First-principles data

compound & case & theory & remark & result \\
\hline
amorphous oxide of Ga and Zn in the atomic ratio 1:5 & Zn atom (bonded to 3 O; 2.77 Å from the defect) at interstitial H (charge +1; as a hydroxyl; nearest metals Zn at 2.4 Å, Zn at 2.4 Å, Zn at 2.6 Å, Zn at 2.8 Å and Zn at 2.8 Å) & r2SCAN & not checked against measurements; a learned potential made the glass; includes a lasting rearrangement of the glass; without the cell's charged background, about 0.2 eV higher per unit of positive charge; with the core hole its sign may differ & Zn 1s BE shift (initial state only) vs. mean Zn BE of the defect-free film 0.45 eV; Zn 1s BE shift (initial state only, same atom, defective minus pristine) -0.10 eV \\
loss of one H atom from adsorbed SiH$_{4}$ to the Mo(110) surface, leaving SiH$_{3}$* and H*, at an oxygen precoverage of 10.7 atoms per nm² & simulation cell of 1.12 nm² in the surface plane & harmonic transition-state theory on rev-vdW-DF2 & this method missed its lab check on clean surfaces' barriers; the layer has a lower arrangement that the search missed; any barrier to entering the layer is left out & decadic logarithm of the reactive sticking coefficient at 300 °C in the absence of blocking by the layer -0.9 \\
Ti in the Σ5 (001) twist grain boundary of FCC Rh & solute at the Rh site with the most free volume, 1 atom per 0.72 nm² & r2SCAN & this method missed its lab check & energy change on moving the solute from a substitutional site in bulk Rh to the segregation site 0.08 eV \\
In$_{2}$O$_{3}$ in the amorphous state & reaction In-O + H2O → In-OH + H-O of one molecule with one In-O bond, one site selected for a low-lying transition state and product, d(In–O) = 2.07 Å, ∠In–O–In = 90° and 143° involving this bond, attacked In with 5 O neighbors, leaving O with 3 In & PBE0-D3(BJ) on r²SCAN+rVV10 geometries & a learned potential made the glass; the attacked bond doesn't fully break & calculated band gap E$_{g}$ of the simulation cell (Γ point, product) 2.79 eV \\
aqueous conversion of [Co(H3SiO4)(H2O)5]⁺ (octahedral, quartet, ligand bound by 1 O, protonated at O ×3) to [Co(H3SiO4)(H2O)4]⁺ (trigonal bipyramidal, quartet, ligand bound by 1 O, protonated at O ×3) & balanced by liquid water; ligand, in any protonation state: silicate & r²SCAN-D4/SMD//B3LYP-D4 with no outer waters & not checked against measurements & standard Gibbs free energy change at 25 °C 18.2 kJ/mol \\
the gas-phase dissociative electron attachment e⁻ + W(NH2)2 → W(NH2)⁻ + NH2 & - & CCSD(T)//ωB97X-D3(BJ) & not checked against measurements; a ground state's spin is unsure & thermodynamic threshold (T = 0 K) 3.29 eV \\
amorphous multicomponent oxide with In, Ga and Zn cations in a mole ratio of 5:1:3 & Zn atom (bonded to 4 O at 1.89 to 2.06 Å), sample 3, generated by quenching, no defect introduced & r2SCAN & such values missed their lab check; a learned potential made the glass & C_Q(⁶⁷Zn) 23.5 MHz; η$_{Q}$ 0.48 \\
clean TiN(100) & reaction butanal → C4H7O* + H* (by C-H scission, with the H going to the surface's N), lateral cell area: 1.16 nm² & r²SCAN+rVV10 & - & length of the new H-N bond in the product 1.03 Å \\